At the PET-OMAD-S (machine-learned potential) level, MgHg2S2Se (11-20) (space group P3m1, No. 156) (4.2 Å thick layer) shows a specific surface energy of 0.2 J/m2.

According to r2SCAN meta-GGA, Mo3WSi8 (010) (space group Immm, No. 71) (11.8 Å thick layer) (remark: doubtful: it includes the strain energy of another functional's geometry) has a specific surface energy of 2.5 J/m2.

At the DFT (PBEsol) level, Al2GeSiO7 (010) (space group Cm, No. 8) (3.9 Å thick layer) shows a specific surface energy of 2.2 J/m2.

According to MACE-MPA-0 (machine-learned potential), NiCu4 (001) (space group C2/m, No. 12) (16.3 Å thick layer) has a specific surface energy of 1.5 J/m2.

According to RPBE, hexagonal close-packed elemental ruthenium (0001) (6.4 Å thick layer) has a specific surface energy of 2.3 J/m2.

At the PET-OMat-S (machine-learned potential) level, NiAgCu2 (100) (space group I-4m2, No. 119) (7.4 Å thick layer) shows a specific surface energy of 1.4 J/m2.

At the MACE-MPA-0 (machine-learned potential) level, HfZrSi2 (010) (space group Pmc2_1, No. 26) (10.6 Å thick layer) shows a specific surface energy of 2.2 J/m2.

According to r2SCAN meta-GGA, rutile ruthenium oxide (100) (4.5 Å thick layer) (remark: doubtful: it includes the strain energy of another functional's geometry) has a specific surface energy of 1.8 J/m2.

At the DFT (PBE) level, rock salt scandium(III) nitride (110) (space group Fm-3m, No. 225) (9.6 Å thick layer) shows a specific surface energy of 2.6 J/m2.

At the rVV10 level, C49 titanium disilicide (001) (5.3 Å thick layer) (remark: doubtful: it includes the strain energy of another functional's geometry) shows a specific surface energy of 1.8 J/m2.

According to r2SCAN meta-GGA, Mg3ZnO4 (110) (space group P4/mmm, No. 123) (6.3 Å thick layer) (remark: doubtful: it includes the strain energy of another functional's geometry) has a specific surface energy of 1.0 J/m2.

According to DFT (PBEsol), Ga5PAs4 (11-20) (space group R3m, No. 160) (7.9 Å thick layer) has a specific surface energy of 0.7 J/m2.

At the r2SCAN+rVV10 level, YAuZn4 (11-20) (space group P6/mmm, No. 191) (6.6 Å thick layer) (remark: doubtful: it includes the strain energy of another functional's geometry) shows a specific surface energy of 1.4 J/m2.

At the r2SCAN meta-GGA level, the (11-20) surface of PdZnAl4 (space group R-3m) (4.2 Å film) (remark: doubtful: it includes the strain energy of another functional's geometry) shows a specific surface energy of 1.2 J/m2.

At the MACE-MPA-0 (machine-learned potential) level, the (100) surface of Sr4CuCoN4 (space group C2/m) (12.4 Å film) shows a specific surface energy of 0.6 J/m2.

According to DFT (PBE), Pd2InSb (100) (space group Pmn2_1, No. 31) (3.9 Å thick layer) (remark: doubtful: it includes the strain energy of another functional's geometry) has a specific surface energy of 0.8 J/m2.

According to DFT (PBEsol), HgZnS2 (11-20) (space group P3m1, No. 156) (7.9 Å thick layer) has a specific surface energy of 0.2 J/m2.

According to DFT (PBE), wurtzite copper monochloride (10-10) (16.6 Å thick layer) has a specific surface energy of -0.1 J/m2.

According to r2SCAN+D3(BJ)-ATM, the (11-20) surface of KO3Br (space group R3m) (11.8 Å film) has a specific surface energy of 0.3 J/m2.

At the WC level, the (001) facet of Li (metallic lithium) (space group Fm-3m, No. 225) (15.1 Å thick layer) (remark: doubtful: it includes the strain energy of another functional's geometry) shows a specific surface energy of 0.5 J/m2.

At the PET-MAD-S 1.6 (machine-learned potential) level, the (0001) surface of Pt2Bi3Sb (space group R-3) (4.0 Å film) shows a specific surface energy of 0.4 J/m2.

At the PET-MAD-S 1.6 (machine-learned potential) level, SnSiO4 (100) (space group Pmn2_1, No. 31) (7.4 Å thick layer) shows a specific surface energy of 1.6 J/m2.

According to DFT (PBEsol), the (110) surface of CoNiAl2 (space group P4/mmm) (4.1 Å film) (remark: doubtful: it includes the strain energy of another functional's geometry) has a specific surface energy of 2.3 J/m2.

At the CHGNet 0.3.0 (machine-learned potential) level, the (110) surface of IrCo2Ni (space group Pmmm) (8.4 Å film) (remark: not the ground state) shows a specific surface energy of 1.4 J/m2.

According to MACE-MPA-0 (machine-learned potential), the (110) surface of inverse Heusler Mn2CoAl (space group F-43m) (4.0 Å film) has a specific surface energy of 1.9 J/m2.

According to DFT (PBE), the (001) facet of CdSe (cadmium(II) selenide) (space group Fm-3m, No. 225) (11.5 Å thick layer) has a specific surface energy of 0.2 J/m2.

According to DFT (PBEsol), the (100) surface of MoSiO4 (space group Cmmm) (12.7 Å film) has a specific surface energy of 1.2 J/m2.

According to r2SCAN meta-GGA, BaSrO2 (110) (space group P4/mmm, No. 123) (10.7 Å thick layer) (remark: doubtful: it includes the strain energy of another functional's geometry) has a specific surface energy of 0.4 J/m2.

At the AM05 level, Ru2GeSi (100) (space group P2_1, No. 4) (14.3 Å thick layer) (remark: doubtful: it includes the strain energy of another functional's geometry) shows a specific surface energy of 2.0 J/m2.

According to DFT (PBE), In2Al5 (100) (space group C2/m, No. 12) (8.9 Å thick layer) (remark: doubtful: it includes the strain energy of another functional's geometry) has a specific surface energy of 0.8 J/m2.

At the DFT (PBE) level, the (100) facet of Ta2Si (ditantalum silicide) (space group I4/mcm, No. 140) (9.2 Å thick layer) (remark: doubtful: it includes the strain energy of another functional's geometry) shows a specific surface energy of 3.1 J/m2.

At the r2SCAN meta-GGA level, the (110) surface of ZrTiO4 (space group C2/m) (7.4 Å film) shows a specific surface energy of 0.8 J/m2.